{"compound": "H at an interstitial site in amorphous In-Ga-Zn oxide (In:Ga:Zn = 2:1:1 at. ratio)", "system": "model 4 (171 atoms/cell)", "method": "r2SCAN", "remark": "a learned potential made the glass; not checked against measurements", "average energy across every O site relative to the most stable form found, +1 charge state [eV]": 0.80, "standard deviation of the O-site energies, all sites, +1 charge state [eV]": 0.39}